Computed values

Q: What does PBEsol ΔSCF on r2SCAN+rVV10 geometries give for a surface Ir atom (bonded to 9 Ir, and to Cl of the adsorbate; 1.2 Å below the adsorbate-free surface's top heavy atom; one of 2 alike) beside intact adsorbed NbCl5 on Ir(111)-(2×2) with 0.25 ML of O in fcc sites (coverage 0.98 per nm²) (remark: its lab check passed, but had no case like this; partly dissociated, with a bond stretched by over 18%; at best metastable, as a reacted form is lower; a bond of the surface opens)?
A: The Ir 4f7/2 BE (vs. E_F, one-point calibration to experiment) is 60.52 eV and the XPS chemical shift of Ir 4f7/2 from the substrate component is -0.29 eV.